Computed values

When diffusion of the Al vacancy in bulk corundum Al2O3 (q = -3) is calculated with HSE06 (remark: not checked against measurements; no finite-size charge correction), the migration energy is 2.20 eV.

When the gas-phase dissociation SbCl2(NCO)⁺ → SbCl2 + NCO⁺ is calculated with ωB97M-V//ωB97X-D3(BJ) (remark: not checked against measurements), the dissociation energy at 0 K is 4.75 eV.

When the gas-phase reaction AlH2(dmap) → AlH2(CH3N(CH2)CH3) + CH3CHO (dmap: 1-dimethylamino-2-propoxide) is calculated with ωB97M-V//PBE0-D3(BJ) (remark: not checked against measurements), the heat of reaction, ΔH, at 298 K is 250.4 kJ/mol.

We ran HSE06 on r2SCAN geometries on an In atom (bonded to 5 O; 3.23 Å from the defect) at interstitial H (charge -1; as a hydroxyl; nearest metals Zn at 2.4 Å, Ga at 2.5 Å, Zn at 2.6 Å, In at 2.8 Å and In at 3.0 Å) in amorphous In-Ga-Zn-O (In:Ga:Zn = 5:1:6) (remark: such values missed their lab check, which had only other elements; a learned potential made the glass; it may ionize in a larger cell; metals trap two of the electrons, and in HSE06 such forms are almost never as stable as charge +1) and found that its ¹¹⁵In NMR quadrupolar coupling parameter C_Q is -140 MHz.

When polar orthorhombic (Pca21) Hf0.5Zr0.5O2 with Er on 6.25% of the cation sites and compensating vacancies on 1.56% of the O sites ((111) film at 0% biaxial strain, one quasi-random Hf15Zr15Er2O63 cell) is calculated with PBEsol (remark: not checked against measurements), the mean static relative permittivity at constant strain is 24.1, the film k value (static, out-of-plane, fixed strain) is 23.8, the ⟨ε_∞⟩ is 5.25, the static dielectric constant along the long a axis at fixed strain is 21.0, the static dielectric constant along b at fixed strain is 26.0 and the low-frequency dielectric constant along [001], the polar axis, at constant strain is 25.4.

When the first intermediate in the aqueous cleavage of the Si-O bond of Si(OH)F2-OH by acid hydrolysis with H3O⁺ (3 further explicit waters, etchant at 1 mol/L, associative path; at this point: adduct) is calculated with ωB97M-V/SMD//B3LYP-D4, the Si(central)–O(leaving) Wiberg index is 0.74, the IAO atomic charge at the Si centre is 2.00 e and the leaving-oxygen IAO charge is -0.92 e.

When the reaction OH* + EtSH → SEt* + H2O (surface group's replacement) on hydroxylated wurtzite ZnO(0001) with 5.6 bridging OH/nm² (cell cross-section 1.08 nm² parallel to the surface) is calculated with r2SCAN+rVV10 (remark: not checked against measurements; the polar slab has an unscreened field; the product isn't quite the equation's), the ΔE_rxn from the separated reactants to the separated products is -0.69 eV, the E_rxn with the gaseous product still adsorbed, relative to the separated reactants is -1.76 eV and the product desorption energy is 1.07 eV.

We ran rev-vdW-DF2 on SiH2Cl2 adsorbed on Ni-terminated δ-Ni2Si(100) (axes b < a < c) precovered with 2.9 CH2CHCH2 per nm² (1.05 nm² of surface per periodic cell) (remark: this method missed its lab check on clean surfaces; the layer rearranges into a higher form than its reference, and a lower one may exist) and found that its ΔE_ads (negative for stable adsorption) is -1.29 eV.

When the gas-phase oxidative addition WCp2 + CH4 → WH(CH3)Cp2 is calculated with r2SCAN-D4//ωB97X-D3(BJ) (remark: the same calculation in ωB97M-V missed its lab check on activation energies; strong spin-orbit coupling is left out), the enthalpy of activation at 298 K (triplet pathway, from separated reactants) is 152.0 kJ/mol.

We ran ωB97X-D3(BJ) on the transition state of the gas-phase reaction C6H5NH2 + Si(CH3)(OSiH3)3 → CH4 + Si(OSiH3)3(NHC6H5) (singlet path; second reactant: a molecular model of a methyl; surface modeled: a low-k organosilicate) and found that its magnitude of ν_imag is 1505 1/cm, its length of the additional H-Si bond between the two reactants is 1.89 angstrom, its bond order (Mayer) of the additional H···Si bonding interaction between the reactants is 0.18 and its net Hirshfeld charge on the first reactant moiety is 0.23 e.

We ran RPBE//rev-vdW-DF2 on the reaction Pt(CH3)2(cod)* → Pt(CH3)2* + cod* on Si-terminated PtSi(011) (axes b < a < c) (cod: 1,5-cyclooctadiene) (remark: it probably has a faster way to split; DFT didn't follow the whole path; the saddle is mainly another motion than the bond's breaking) and found that its activation barrier relative to the adsorbed reactant is 0.67 eV and its apparent activation barrier, referenced to the gas-phase reactant is 0.44 eV.

When an F atom (bonded to C; one of 3 alike) of intact adsorbed CF3COOH on HfO2(-111) (monoclinic, hydroxylated, 2.3 terminal OH nm⁻² + 2.3 bridging OH nm⁻²) (at a coverage of 0.76/nm²) is calculated with PBEsol ΔSCF on r2SCAN+rVV10 geometries (remark: not checked against measurements; at best metastable, as a reacted form is lower; a bond of the surface opens), the F 1s BE shift (reference: F attached to C in CF3COOH vapor) is -1.89 eV.

We ran ωB97M-V//PBE0-D3(BJ) on the gas-phase reaction Si(CF3)(OMe)3 → Si(CF3)(OMe)2 + OMe (remark: not checked against measurements) and found that its bond dissociation enthalpy, ΔH_298 is 515.2 kJ/mol, its ΔG (298 K, 1 bar) is 458 kJ/mol, its ΔG (500 K, 1 bar) is 418 kJ/mol and its ΔG (700 K, 1 bar) is 379 kJ/mol.

When a cluster of 5 Al atoms on the bare GaAs(110) surface (lowest-energy 3D or upright configuration) is calculated with r2SCAN+rVV10, the d_min(Al-Al) in the cluster is 2.49 angstrom, the shortest distance to a surface As atom is 2.59 angstrom, the sum of the Hirshfeld spin moments of the cluster atoms is 0.7 μB and the E_adh, frozen free-cluster reference (positive = bound) is 6.50 eV.

We ran transition-state theory on r2SCAN+rVV10 on MoO2Cl2 adsorbed on a full inhibitor layer of methanesulfonic acid (bound by MeSO3H + OH* → CH3SO3* + H2O; 3.4 per nm²) on amorphous SiO2 with 4.1 OH per 100 Å² of surface (10 Pa gas pressure, 1.45 nm² cell) (remark: not checked against measurements; one patch of a glass that a learned potential made; the slab has a lower form; with estimated vibrations) and found that its log10 of the equilibrium fractional coverage by the intact molecule at 400 °C, ignoring reactions is -8.6.

We ran scalar-relativistic r2SCAN on the isolated neutral La–Ta diatomic system (most stable electronic state found within the spin-unrestricted approach) and found that its net number of unpaired electrons at 0.4 Å is 0.00, its net number of unpaired electrons at 0.45 Å is 0.00, its net number of unpaired electrons at 0.5 Å is 0.00, its net number of unpaired electrons at 0.6 Å is 0.00, its net number of unpaired electrons at 0.7 Å is 4 and its net number of unpaired electrons at 0.8 Å is 0.00.